1. Hf1 Mg1 Pd2 (P4/mmm): MACE-MPA-0 (machine-learned potential) elastic constant C44 44.66 GPa, Poisson's ratio (Hill average) 0.319, longitudinal speed of sound in a polycrystal 3.497 km/s, transverse speed of sound in a polycrystal 1.802 km/s, elastic Debye temperature 231.2 K
2. Ag3 In1 Mg4 (P4/mmm): PET-OMAD-S (machine-learned potential) elastic constant C44 46.26 GPa, Poisson's ratio (Hill average) 0.354, longitudinal speed of sound in a polycrystal 3.819 km/s, transverse speed of sound in a polycrystal 1.815 km/s, elastic Debye temperature 229.1 K
3. Ti2Mn2Ru (R-3m): MACE-MPA-0 (machine-learned potential) (remark: doubtful: it relaxed to a cell whose proportions differ from the given one's by over 8%) elastic constant C44 19.13 GPa, Poisson's ratio (Hill average) 0.385, longitudinal speed of sound in a polycrystal 5.429 km/s, transverse speed of sound in a polycrystal 2.350 km/s, elastic Debye temperature 333.4 K
4. Al1 Mo3 Ta1 W3 (R3): PET-OMAD-S (machine-learned potential) elastic constant C44 129.1 GPa, Poisson's ratio (Hill average) 0.312, longitudinal speed of sound in a polycrystal 5.285 km/s, transverse speed of sound in a polycrystal 2.761 km/s, elastic Debye temperature 367.1 K
5. Cs4TlCl5 (I4): SevenNet-l3i5+D3(BJ) (machine-learned potential) elastic constant C44 2.08 GPa, Poisson's ratio (Hill average) 0.304, longitudinal speed of sound in a polycrystal 2.211 km/s, transverse speed of sound in a polycrystal 1.173 km/s, elastic Debye temperature 114.0 K
6. AlAsGeSe (P3m1): MACE-MPA-0+D3(BJ) (machine-learned potential) elastic constant C44 9.63 GPa, Poisson's ratio (Hill average) 0.257
7. SrLiZn (P4/nmm): PET-OMat-S (machine-learned potential) elastic constant C44 13.77 GPa, Poisson's ratio (Hill average) 0.301, longitudinal speed of sound in a polycrystal 3.217 km/s, transverse speed of sound in a polycrystal 1.716 km/s, elastic Debye temperature 188.5 K
8. Cd3Sb2 (P-3m1): PET-MAD-S 1.6 (machine-learned potential) elastic constant C44 9.23 GPa, Poisson's ratio (Hill average) 0.410, longitudinal speed of sound in a polycrystal 2.825 km/s, transverse speed of sound in a polycrystal 1.106 km/s, elastic Debye temperature 123.8 K
9. Li2RaGeSe4 (I-42m): PET-MAD-S 1.6 (machine-learned potential) elastic constant C44 17.08 GPa, Poisson's ratio (Hill average) 0.328, longitudinal speed of sound in a polycrystal 3.568 km/s, transverse speed of sound in a polycrystal 1.804 km/s, elastic Debye temperature 199.6 K
10. Al2 Pt1 V1 (P4/mmm): HISS elastic constant C44 109.8 GPa
11. Hf2CSb (P63/mmc): SevenNet-l3i5 (machine-learned potential) (remark: doubtful: it relaxed to a cell whose proportions differ from the given one's by over 8%) elastic constant C44 43.92 GPa, Poisson's ratio (Hill average) 0.339, longitudinal speed of sound in a polycrystal 4.181 km/s, transverse speed of sound in a polycrystal 2.063 km/s, elastic Debye temperature 265.1 K
12. Al2 Ni3 Sn1 (P-3m1): MACE-MPA-0 (machine-learned potential) elastic constant C44 31.43 GPa, Poisson's ratio (Hill average) 0.398, longitudinal speed of sound in a polycrystal 5.084 km/s, transverse speed of sound in a polycrystal 2.092 km/s, elastic Debye temperature 297.6 K
13. ordered GaP0.25As0.5Sb0.25 (P-42m): PET-OMAD-S (machine-learned potential) elastic constant C44 48.42 GPa, Poisson's ratio (Hill average) 0.249, Vickers hardness (empirical estimate) 5.624 GPa, longitudinal speed of sound in a polycrystal 4.649 km/s, transverse speed of sound in a polycrystal 2.686 km/s, elastic Debye temperature 310.5 K
14. Al4 Ir5 Zn1 (P4/mmm): PET-MAD-S 1.6 (machine-learned potential) elastic constant C44 129.9 GPa, Poisson's ratio (Hill average) 0.254, longitudinal speed of sound in a polycrystal 5.201 km/s, transverse speed of sound in a polycrystal 2.988 km/s, elastic Debye temperature 415.2 K
15. W2Ti2Ge3Si5 (P4mm): SevenNet-l3i5 (machine-learned potential) elastic constant C44 85.00 GPa, Poisson's ratio (Hill average) 0.333, longitudinal speed of sound in a polycrystal 5.765 km/s, transverse speed of sound in a polycrystal 2.885 km/s, elastic Debye temperature 395.2 K
16. Ag2 Ga2 La1 Sr1 (P-3m1): SevenNet-0 (machine-learned potential) elastic constant C44 13.51 GPa, Poisson's ratio (Hill average) 0.340, longitudinal speed of sound in a polycrystal 3.177 km/s, transverse speed of sound in a polycrystal 1.565 km/s, elastic Debye temperature 177.2 K